β-gallium sesquioxide (space group C2/m), Al–Fe complex (Al_Ga–Fe_Ga), charge +1, spin 2, on the Ga site with 6 O at a mean 2.00 Å and the Ga site with 6 O at a mean 2.00 Å, about C1 symmetry, nucleus: O with 2 Ga at 1.87 to 1.99 Å, 1 Al at 1.97 Å and 1 Fe at 2.18 Å, 2.18 Å from the atom with the most spin / DD-PBE0 on HSE06 geometries (remark: the ground state is unsure) / isotropic hyperfine interaction with the oxygen-17 nucleus: -12.1 MHz / uniaxial hyperfine constant b of the oxygen-17 nucleus (A∥ = a + 2b): -4.08 MHz / eQV_zz/h at the ¹⁷O nucleus: -2.44 MHz / spin-up minus spin-down electron count in the atom's Voronoi cell: 0.086 electrons